Calculations on Ba2MnO4 (I4/mmm) with r2SCAN+U yield a bulk modulus of 109 GPa.

With r2SCAN+U, we obtain for La3AlO6 (Cmc21) a bulk modulus of 125 GPa.